DFT results

Crystal	Symmetry	Method	Theoretical smallest direct gap [eV]	measured
Li2PbGeTe4	I-42m	SOGGA11-X	2.702	-
MgSiO3	Ibam	evGW@r2SCAN	8.577	MgSiO3 (enstatite, Pbca): band gap 8.8 eV (300 K, normal-incidence specular reflectance)